{"formula": "IrAsTe", "sg": "Pmn21", "case": "+1% biaxial strain in the (100) plane", "xc": "rSCAN", "elastic strain energy [meV/atom]": 3.533, "average in-plane normal stress (+ tensile, − compressive) [GPa]": 2.694}
{"formula": "BaBiS3", "sg": "Imma", "xc": "SevenNet-0 (machine-learned potential)", "remark": "without LO-TO splitting", "top zone-centre optical mode [cm-1]": 296}
{"formula": "Ir2CrGaO8", "sg": "Immm", "xc": "r²SCAN+rVV10", "net spin moment [μB/atom]": 0.06}
{"formula": "MgPb3Sn2Te6", "sg": "C2/m", "xc": "PET-OMAD-S (machine-learned potential)", "Voigt–Reuss–Hill shear modulus [GPa]": 22.81, "Young's modulus E in the Hill approximation [GPa]": 58.37, "Poisson's ratio (Voigt–Reuss–Hill average)": 0.279, "polycrystalline P-wave velocity [km s⁻¹]": 3.200, "v_t (polycrystal) [km s⁻¹]": 1.770, "Debye temperature (elastic) [K]": 186.2}
{"formula": "YZrAl", "sg": "P4/nmm", "xc": "optB88-vdW", "ΔE_f [eV/atom]": -0.31}
{"formula": "MgScRu", "sg": "P-62m", "xc": "vdW-DF3-opt1", "remark": "doubtful", "density of states within about 0.2 eV of the Fermi energy [states/eV per atom]": 0.522}
{"formula": "Cu2ZrAs2", "sg": "P-3m1", "xc": "PET-OMAD-S (machine-learned potential)", "remark": "without LO-TO splitting", "top zone-centre optical mode [cm-1]": 246}
{"formula": "ordered In0.25Al0.75As0.25Sb0.75", "sg": "Pm", "xc": "PET-MAD-S 1.6 (machine-learned potential)", "atomic volume [A^3/atom]": 29.1}